First-principles data

C₄H₁₀Se in P2₁, 4 GPa by DD-r2SCANH => calculated smallest valence-to-conduction band gap at the same k-point 5.752 eV